Formula & Symmetry & Case & Functional & Remark & Result \\
\hline
Ag4Zn5 & I4/mmm & (100)-oriented surface, 12.4 Å film & HSE06 hybrid DFT & - & near-Fermi-level density of states (DOS, window half-width ≈ 0.2 eV) 0.244 states/eV per atom \\
Hf2GaN & P6_3/mmc & (10-10)-oriented surface, 8.3 Å film & HSE12 & - & near-Fermi-level density of states (DOS, window half-width ≈ 0.2 eV) 0.316 states/eV per atom \\
Ta2NbSi2 & P4/mbm & (100) surface, 13.4 Å film & MS-B86bl & - & near-Fermi-level density of states (DOS, window half-width ≈ 0.2 eV) 0.571 states/eV per atom \\
Mo2ReSe6 & Cm & nanosheet, 1 layer & r2SCAN+D3(BJ) & - & near-Fermi-level density of states (DOS, window half-width ≈ 0.2 eV) 0.439 states/eV per atom \\
RuFeIr4 & Pmmm & - & HSE03 & - & near-Fermi-level density of states (DOS, window half-width ≈ 0.2 eV) 0.738 states/eV per atom; electron spin polarization in an energy window around EF -9.39 %; max. atomic spin moment ms 3.399 Bohr magnetons \\
Ti2Ru3Ni2Al3 & P4mm & - & r2SCAN meta-GGA & - & near-Fermi-level density of states (DOS, window half-width ≈ 0.2 eV) 0.309 states/eV per atom \\
Co2PtCu2 & Immm & (110)-oriented surface, 6.3 Å film & r2SCAN meta-GGA & - & near-Fermi-level density of states (DOS, window half-width ≈ 0.2 eV) 0.592 states/eV per atom; electron spin polarization in an energy window around EF -45.86 %; max. atomic spin moment ms 2.074 Bohr magnetons \\
Ta2PtPd4 & C2/m & - & r2SCAN meta-GGA & - & near-Fermi-level density of states (DOS, window half-width ≈ 0.2 eV) 0.481 states/eV per atom \\
Nb2RuTe4 & - & (110)-oriented slab, about 11 Å thick (on the ordered crystal's own axes), with S for the outermost Te & r2SCAN meta-GGA & - & near-Fermi-level density of states (DOS, window half-width ≈ 0.2 eV) 0.359 states/eV per atom \\
MgYPdAu & F-43m & (110) surface, 4.8 Å film & HSE06 hybrid DFT & - & near-Fermi-level density of states (DOS, window half-width ≈ 0.2 eV) 0.432 states/eV per atom \\
ZrTi2In5 & I4/mmm & (100)-oriented surface, 4.3 Å film & DFT-LDA & - & near-Fermi-level density of states (DOS, window half-width ≈ 0.2 eV) 1.439 states/eV per atom \\
Pt2NiAg & R-3m & (11-20)-oriented surface, 5.5 Å film & HSE06 hybrid DFT & - & near-Fermi-level density of states (DOS, window half-width ≈ 0.2 eV) 0.217 states/eV per atom; electron spin polarization in an energy window around EF -21.54 %; max. atomic spin moment ms 1.476 Bohr magnetons \\
PdZrAs2 & - & (100)-oriented slab, about 8 Å thick (on the ordered crystal's own axes), with Pt for the outermost Pd & MGGAC & - & near-Fermi-level density of states (DOS, window half-width ≈ 0.2 eV) 0.616 states/eV per atom \\
TcCl3 & C2/m & - & r2SCAN meta-GGA & - & near-Fermi-level density of states (DOS, window half-width ≈ 0.2 eV) 0.820 states/eV per atom \\
ScHCl & R-3m & nanosheet, 2 layers & DFT-LDA & - & near-Fermi-level density of states (DOS, window half-width ≈ 0.2 eV) 0.211 states/eV per atom \\
MgZrAl & P-62m & - & r2SCAN meta-GGA & - & near-Fermi-level density of states (DOS, window half-width ≈ 0.2 eV) 0.489 states/eV per atom \\
silicon monotelluride (SiTe) & P-3m1 & nanosheet, 2 layers & r2SCAN+rVV10 & - & near-Fermi-level density of states (DOS, window half-width ≈ 0.2 eV) 0.117 states/eV per atom \\
MgLa2Y & C2/m & (100)-oriented surface, 13.1 Å film & r2SCAN+SOC & - & near-Fermi-level density of states (DOS, window half-width ≈ 0.2 eV) 1.197 states/eV per atom \\
Zr3In & - & (0001) film, about 10 Å thick, with Sn for the outermost In & HISS & - & near-Fermi-level density of states (DOS, window half-width ≈ 0.2 eV) 0.991 states/eV per atom \\
Ca5Pd4Ag & P4/mmm & (101) surface, 13.7 Å film & GAM & doubtful & near-Fermi-level density of states (DOS, window half-width ≈ 0.2 eV) 0.520 states/eV per atom \\
Pd2AgGa & P4/mmm & (110)-oriented surface, 4.1 Å film & HSE12s & doubtful & near-Fermi-level density of states (DOS, window half-width ≈ 0.2 eV) 0.443 states/eV per atom \\
ordered IrIn0.2Ga0.8 & P4/mmm & (101)-oriented surface, 11.8 Å film & DFT-LDA & doubtful & near-Fermi-level density of states (DOS, window half-width ≈ 0.2 eV) 0.445 states/eV per atom \\
Y3AsS2 & P-3m1 & (10-10)-oriented surface, 13.6 Å film & DFT-LDA & - & near-Fermi-level density of states (DOS, window half-width ≈ 0.2 eV) 0.448 states/eV per atom \\
ScFe4P2 & P4_2/mnm & (100)-oriented surface, 10.2 Å film & DFT (PBEsol) & - & near-Fermi-level density of states (DOS, window half-width ≈ 0.2 eV) 0.937 states/eV per atom; electron spin polarization in an energy window around EF -7.77 %; max. atomic spin moment ms 2.279 Bohr magnetons \\